1. NaTaN2 (P41212): r2SCAN net magnetic moment 0.0 μB per atom
2. RaBa(O$_{2}$)$_{2}$ (No. 62): r2SCAN+rVV10 volume 17 Å³ per atom
3. Rb$_{2}$SnO$_{3}$ (rubidium tin oxide) (No. 63): HSE06 calculated band gap 3.9 eV
4. Na2Mo4O13 (P-1), (01-1) surface: r2SCAN (remark: perhaps lowered by a distortion) surface energy 0.4 J/m²
5. Gd$_{6}$CmO$_{12}$ (No. 148): HSE06 calculated least direct gap 1.64 eV
6. Sr$_{3}$ZrGe$_{2}$O$_{9}$ (No. 164): r2SCAN formation energy -2.8 eV per atom
7. FeAlO$_{3}$ (iron aluminum oxide) (No. 148): HSE06 calculated least direct gap 3.54 eV, density 4.67 g/cm³, energy above competing phases 38 meV/atom
8. LaPO4 (P21/c): HSE06 net magnetic moment 0.0 μB per atom
9. SmRuGe (samarium ruthenium germanide) (No. 139), (001) surface plane: r2SCAN surface energy 0.6 J/m²
10. Sc3WRe5 (R-3m), (10-11) surface: r2SCAN work function 3.4 eV
11. Nd$_{4}$Si$_{4}$O$_{5}$N$_{6}$ (No. 198): r2SCAN (remark: 4f moments left out) net magnetic moment 0.0 μB per atom
12. AlF$_{3}$ (aluminum fluoride) (No. 59): r2SCAN formation energy -3.8 eV per atom [experiment: AlF3 (hexagonal, R-3c): formation enthalpy -1504.1 kJ/mol (298 K)]
13. Na2WO4 (Fd-3m): r2SCAN bulk modulus 60 GPa
14. Be$_{2}$GeCN$_{4}$ (No. 82): r2SCAN net magnetic moment 0.0 μB per atom
15. SnAsBr (No. 88): r2SCAN+rVV10 density 4.83 g/cm³, energy above competing phases 97 meV/atom, cohesive energy 3.02 eV/atom
16. Ca$_{2}$Mg$_{3}$AgAs$_{4}$ (calcium magnesium silver arsenide) (No. 164), neutral Ca vacancy, calcium-rich environment: r2SCAN formation energy 5.1 eV